According to PET-OMat-S (machine-learned potential), the (0001) surface of hcp Cu (P63/mmc) (6.3 Å film) has a surface formation energy of 1.41 J/m2. When Cu (Fm-3m) is measured, the mean surface energy is 1.67 J/m². According to PBE, MnP-type CoP has an electronic density of states near the Fermi level (within about 0.2 eV) of 0.509 states/eV per atom. At the PBE+D3 level, a (11-20)-oriented surface of trigonal ordered Ga0.5Al0.5N (P3m1, no. 156) (film 9.4 angstroms in thickness) shows a conduction band minimum below the vacuum level of 3.46 eV. According to r2SCAN, the (110) surface of fluorite-type CoSi2 (Fm-3m) (5.6 Å film) has an electronic density of states near the Fermi level (within about 0.2 eV) of 0.470 states/eV per atom. According to LDA, a neutral As vacancy (V_As) (next to 2 Ga and 2 In) in monoclinic indium gallium arsenide (InGa2As3) (Cm, no. 8) (30-atom host supercell, chemical potentials taken from the elemental phases) has an energy of formation of 2.44 eV. At the PBEsol level, cubic cesium palladium chloride (Cs2PdCl6) (Fm-3m, no. 225) shows a formation energy from the elements of -1.29 eV atom⁻¹. According to r2SCAN, a sheet of Hf3S3Te2Se (P31m) (1 layer) (remark: doubtful: it includes the strain energy of another functional's geometry) has a formation energy from the elements of -1.48 eV atom⁻¹. According to PBE, the (110) surface of rock-salt NaCl (Fm-3m) (4.0 Å film) has a VBM depth below vacuum of 6.55 eV. In experiments on NaCl (Fm-3m), the ionisation energy is 9 eV. According to revPBE, a Se-on-Br substitution (Se_Br) in orthorhombic ordered InBr0.5I0.5 (Amm2, no. 38) (1-in-6 replacement) (remark: doubtful: it relaxed to a cell whose proportions differ from the given one's by over 8%) has a substitution energy E_sub of 1.34 eV. According to PBEsol, a Sn-on-Sb substitution (Sn_Sb) in tetragonal cesium manganese antimonide (CsMnSb) (P4/nmm, no. 129) (1-in-8 replacement) (remark: doubtful) has a net μ_spin per cell of 0.003 μB and a largest local spin magnetic moment μ_spin of 3.727 μB. According to PET-OMat-S (machine-learned potential), a neutral S self-interstitial (S_i) in trigonal ordered WS0.5Se1.5 (P3m1, no. 156) (24-atom host supercell, chemical potentials taken from the elemental phases) (remark: doubtful: it includes the strain energy of another functional's geometry) has an energy of formation of 3.70 eV. At the PBE level, a (11-20)-oriented surface of trigonal Sn2GeSeTe2 (P3m1, no. 156) (film 6.5 angstroms in thickness) shows a mean nearest-neighbor separation of 2.739 Å, a film thickness (nucleus to nucleus) of 4.391 Å and a smallest interatomic separation of 2.564 Å. At the r²SCAN+D3(BJ) level, S substituting for Br in CdI2-type MgBr2 (P-3m1) (under -0.5% of biaxial strain in the (0001) plane, 1 in 18) (remark: doubtful: it includes the strain energy of another functional's geometry) shows a substitution energy E_sub of 2.53 eV. According to PBEsol, ScAlIn2O6 (R3) has a ScInO3–AlInO3 mixing energy (R3c endmembers as reference) of 6.685 meV per atom. According to PBEsol, CaMgGe4O10 (P1) has a formation energy from the elements of -2.11 eV atom⁻¹. At the PBE level, a (100)-oriented surface of β-Ga2O3 (film 12.1 angstroms in thickness) shows a VBM depth below vacuum of 7.02 eV. According to BLYP, a Bi-on-Ge substitution (Bi_Ge) (site 1 of 2) in monoclinic Ge3TiO8 (C2/m, no. 12) (doped with 11.1% bismuth) has a calculated E_LUMO − E_HOMO of 0.000 eV. At the r2SCAN level, a neutral O vacancy (V_O) in cubic La2O3 (Ia-3, no. 206) (40-atom host supercell) shows a calculated largest spacing between adjacent energy levels near the Fermi level of 3.128 eV and a calculated E_LUMO − E_HOMO of 0.590 eV. In the lab, La2O3 (C-form, Ia-3) shows an optical gap of 5.6 eV (film, onset of strong absorption, UV absorption edge). According to PBEsol, a Mg-on-Ga substitution (Mg_Ga) in zinc-blende GaP (doped with 12.5% magnesium) has a calculated largest spacing between adjacent energy levels near the Fermi level of 1.320 eV and a calculated E_LUMO − E_HOMO of 0.000 eV. As measured, undoped GaP (zincblende, F-43m) has a band gap of 2.27 eV (300 K). According to PBEsol, monoclinic ordered InSe0.25S0.75 (Pm, no. 6) has a ρ_calc of 5.543 g/cm3, a mean nearest-neighbor separation of 2.542 Å, a lattice constant a of 4.422 Å, a lattice parameter b of 3.993 Å, a unit-cell parameter c of 10.76 Å and a conventional unit-cell parameter β of 90.31 degrees. According to EAM (force field), a (110)-oriented surface of tetragonal Co-Ag compound Co2Ag (I4/mmm, no. 139) (film 5.7 angstroms in thickness) has a surface formation energy of 1.45 J/m2. According to r2SCAN, a (001)-oriented surface of monoclinic Co-Ni-Al compound CoNiAl2 (P2_1, no. 4) (film 4.6 angstroms in thickness) (remark: doubtful: it includes the strain energy of another functional's geometry) has a surface formation energy of 2.11 J/m2. At the LAK level, zinc-blende AlSb shows a formation energy from the elements of -0.25 eV atom⁻¹. Measurements on it find a formation enthalpy of -50.2 kJ/mol (zincblende, 300 K). At the PBEsol level, a (11-20)-oriented surface of trigonal In3PAsSb (P3m1, no. 156) (film 6.5 angstroms in thickness) shows a VBM depth below vacuum of 4.92 eV. At the LDA level, a neutral B vacancy (V_B) in monoclinic Ga2AlBN4 (Pm, no. 6) (32-atom host supercell, chemical potentials taken from the elemental phases) (remark: doubtful: it includes the strain energy of another functional's geometry) shows an energy of formation of 6.97 eV. According to AM05, a (010)-oriented surface of orthorhombic Nb-W-Mo compound NbW2Mo2 (Fmm2, no. 42) (film 4.5 angstroms in thickness) has a calculated bandgap of 0.00 eV. According to PBEsol, the (0001) surface of corundum-type In2O3 (R-3c) (4.8 Å film) has a surface formation energy of 1.24 J/m2. At the PBE0 level, diamond-cubic Ge (Fd-3m) shows a calculated bandgap of 0.97 eV. According to LDA, a (0001)-oriented surface of trigonal Rh-Ru compound RhRu2 (P-3m1, no. 164) (film 13.2 angstroms in thickness) has an electron work function of 5.37 eV. At the vdW-DF-cx level, W substituting for V in GaVC2 (R3m) (1 in 7) (remark: doubtful) shows a net μ_spin per cell of 0.001 μB and a largest local spin magnetic moment μ_spin of 0.000 μB. According to LDA, tetragonal Pb4Sn4S4Te3Se (I4/mmm, no. 139) has a ρ_calc of 7.178 g/cm3, a mean nearest-neighbor separation of 2.984 Å, a lattice constant a of 8.503 Å, a unit-cell parameter c of 12.12 Å, a mean Se–neighbor distance (6 nearest neighbors) of 2.946 Å and a mean Te–neighbor distance (6 nearest neighbors) of 3.037 Å. According to rev-vdW-DF2, a sheet of InGaS2 (R3m) (3 layers) (remark: doubtful) has a conduction band minimum below the vacuum level of 5.48 eV.